First-principles data

ωB97M-V//ωB97X-D3(BJ) run on gaseous W(OH), name: hydroxotungsten (remark: a ground state's spin is unsure) finished: W 6s AO contribution to the ionized MO (vertical ionization) = 85 %, W 5d AO contribution to the ionized MO (vertical ionization) = 12 %, rms radius of the orbital vacated by ionization without geometry relaxation = 1.9 Å
ωB97M-V//ωB97X-D3(BJ) run on gaseous WCp, name: (cyclopentadienyl)tungsten (remark: a ground state's spin is unsure; a structure keeps a stray imaginary mode) finished: W 6s AO contribution to the ionized MO (vertical ionization) = 75 %, W 5d AO contribution to the ionized MO (vertical ionization) = 8 %, C 2p AO contribution to the ionized MO (vertical ionization) = 4 %, contribution from outside the free atoms' occupied shells to the orbital emptied by vertical ionisation = 10 %, rms radius of the orbital vacated by ionization without geometry relaxation = 1.9 Å
ωB97M-V//ωB97X-D3(BJ) run on gaseous WF(OH), name: fluoro(hydroxo)tungsten (remark: a ground state's spin is unsure) finished: W 6s AO contribution to the ionized MO (vertical ionization) = 67 %, W 5d AO contribution to the ionized MO (vertical ionization) = 32 %, rms radius of the orbital vacated by ionization without geometry relaxation = 1.7 Å
ωB97M-V//ωB97X-D3(BJ) run on gaseous WO(OH), name: hydroxooxotungsten finished: W 6s AO contribution to the ionized MO (vertical ionization) = 43 %, W 5d AO contribution to the ionized MO (vertical ionization) = 39 %, O 2p AO contribution to the ionized MO (vertical ionization) = 13 %, contribution from outside the free atoms' occupied shells to the orbital emptied by vertical ionisation = 5 %, rms radius of the orbital vacated by ionization without geometry relaxation = 1.5 Å